Computed values

According to r2SCAN+U, CsNiIrF6 (space group Imma) has an electron DOS mass mde of 9.6 m₀, a NC (300 K) of 7.5e+20 cm^-3, a separation between the lowest conduction band and the next one of the same spin of 0.66 eV, an effective mass of holes of 6.0 m₀, an effective hole mass for density of states calculations of 13 m₀ and an effective DOS Nv (T = 300 K) of 1.2e+21 cm^-3.
At the DFT (r2SCAN) level, Ag3BaSi (space group P4/nmm, tetragonal) shows a plasma frequency of 4.10 eV, a root-mean-square Fermi velocity of 5.98 ×10⁵ m/s, a product of resistivity and mean free path of 19.2 ×10⁻¹⁶ Ω m², a smallest intraband plasma frequency of 3.16 eV, a maximum plasma energy ħω_p of 5.52 eV and a product of bulk resistivity and mean free path (ρ0λ) along the optimal axis of 11.4 ×10⁻¹⁶ Ω m².
According to DFT (r2SCAN), AuPdSr6 (space group R-3, rhombohedral) has a plasma frequency of 2.19 eV, a root-mean-square Fermi velocity of 3.51 ×10⁵ m/s, a product of resistivity and mean free path of 39.6 ×10⁻¹⁶ Ω m², a smallest intraband plasma frequency of 2.15 eV, a maximum plasma energy ħω_p of 2.21 eV and a product of bulk resistivity and mean free path (ρ0λ) along the optimal axis of 39.3 ×10⁻¹⁶ Ω m².
At the DFT (r2SCAN) level, Sr2GdNbO6 (space group P21/c) shows a Curie temperature of 0.20 K, a molecular-field ordering temperature of 0.29 K, a Curie-Weiss temperature θCW of 0.29 K, a magnon band width of 0.048 meV, a spin wave stiffness D of 0.086 meV Å² and an exchange stiffness coefficient of 0.00 pJ/m.
At the DFT (r2SCAN) level, SrMn2PN2 (space group P21) shows an average volume per atom of 17.7 Å³ per atom.
At the r2SCAN+U level, MoO6Ra2Y (space group Immm, orthorhombic) shows a max. atomic-sphere spin moment ms of 0.54 μB.
According to DFT (r2SCAN), CoIrMo2 (space group Pmm2, orthorhombic) has an average atomic basin volume of molybdenum from Bader analysis of 13.4 Å^3, an average atomic basin volume of cobalt from Bader analysis of 12.1 Å^3 and an average atomic basin volume of iridium from Bader analysis of 17.3 Å^3.
At the r2SCAN+rVV10 level, C9H14O3 (space group P-1, triclinic) shows an average atomic basin volume of carbon from Bader analysis of 10.1 Å^3, an average atomic basin volume of hydrogen from Bader analysis of 5.8 Å^3 and an average atomic basin volume of oxygen from Bader analysis of 16.0 Å^3.
According to r2SCAN+rVV10, C14H11NO3S (space group P-1, triclinic) has a N 2p PDOS per atom integrated over occupied states of 3.6, an occupied N 2p band center relative to the valence band maximum of -6.10 eV, a S 3p PDOS per atom integrated over occupied states of 3.7 and an occupied S 3p band center relative to the valence band maximum of -3.44 eV.
According to DFT (r2SCAN), AuCuLa2Mg4 (space group Amm2, orthorhombic) has a plasma frequency of 3.43 eV, a root-mean-square Fermi velocity of 4.41 ×10⁵ m/s, a product of resistivity and mean free path of 19.3 ×10⁻¹⁶ Ω m², a smallest intraband plasma frequency of 3.14 eV, a maximum plasma energy ħω_p of 3.92 eV and a product of bulk resistivity and mean free path (ρ0λ) along the optimal axis of 15.2 ×10⁻¹⁶ Ω m².
At the DFT (r2SCAN) level, ordered Ba0.75Ca0.25Mg2 (space group R3m, rhombohedral) shows an imaginary part of the interband dielectric function at 0.5 eV of 86, an imaginary part of the interband dielectric function at 0.75 eV of 62, an imaginary part of the interband dielectric function at 1 eV of 41, an imaginary part of the interband dielectric function at 1.25 eV of 22, an imaginary part of the interband dielectric function at 1.5 eV of 18 and an imaginary part of the interband dielectric function at 2 eV of 7.3.
According to DFT (r2SCAN), AsCa2Ge3Ir4 (space group P-4m2, tetragonal) has an electronic DOS at the Fermi energy of 0.41 per eV per atom.
At the r2SCAN+U level, CaNiO3 (space group R-3c, rhombohedral) shows an electronic DOS at the Fermi energy of 0.30 per eV per atom.
According to r2SCAN+rVV10, InSn5Te6 (space group C2/m, monoclinic) has a worst-axis ρ0λ of 39.5 ×10⁻¹⁶ Ω m².
According to DFT (r2SCAN), HfSn3Ti12 (space group Pmmm, orthorhombic) has an electronic density of states N(EF) with SO coupling of 0.75 per eV per atom.
At the hybrid DFT (HSE06) level, C12H12Cl2N2Zn (space group P21/m, monoclinic) shows a calculated electronic band gap of 3.75 eV.
At the DFT (r2SCAN) level, RhIrGaAl (space group P4mm) shows an imaginary part of the interband dielectric function at 0.5 eV of 19, an imaginary part of the interband dielectric function at 0.75 eV of 26, an imaginary part of the interband dielectric function at 1 eV of 24, an imaginary part of the interband dielectric function at 1.25 eV of 22, an imaginary part of the interband dielectric function at 1.5 eV of 19 and an imaginary part of the interband dielectric function at 2 eV of 15.
According to DFT (r2SCAN), Y4RhSe3 (space group Cmmm) has an Y–Rh nearest-neighbor distance of 2.75 Å and an Y–Se nearest-neighbor distance of 2.89 Å.
According to r2SCAN with spin–orbit coupling, As2Mg3 (space group Ia-3, cubic) has a SOC-corrected r2SCAN band gap of 1.77 eV. In experiments on it, the band gap is 2.6 eV (cubic).
At the DFT (r2SCAN) level, In2IrSc3 (space group Cmmm, orthorhombic) shows an average atomic basin volume of scandium from Bader analysis of 11.8 Å^3, an average atomic basin volume of iridium from Bader analysis of 30.4 Å^3 and an average atomic basin volume of indium from Bader analysis of 28.2 Å^3.
According to DFT (r2SCAN), B3CaW (space group P21/m, monoclinic) has a R(450 nm) of 48 %, a R(550 nm) of 48 %, a R(633 nm) of 50 % and a R(650 nm) of 50 %.
At the DFT (r2SCAN) level, BaCu2Sn2 (space group I4/mmm, tetragonal) shows an average Ba Bader charge of 1.25 e, an average Cu Bader charge of -0.28 e and an average Sn Bader charge of -0.34 e.
According to DFT (r2SCAN), Ag6F12Th (space group R-3, rhombohedral) has an average atomic basin volume of silver from Bader analysis of 18.5 Å^3, an average atomic basin volume of thorium from Bader analysis of 18.5 Å^3 and an average atomic basin volume of fluorine from Bader analysis of 14.6 Å^3.
According to r2SCAN+U shifted to the HSE06 gap, Ca2NiO6Po (space group P21/c, monoclinic) has a calculated onset energy in excess of the band gap Eg of 0.50 eV, a photon energy at which the direct absorption coefficient reaches 10 μm⁻¹ of 2.91 eV, an α_direct at λ = 589 nm of 0.086 per μm and a η_max of an ideal 0.5 μm thick solar cell (direct transitions only) of 11.9 %.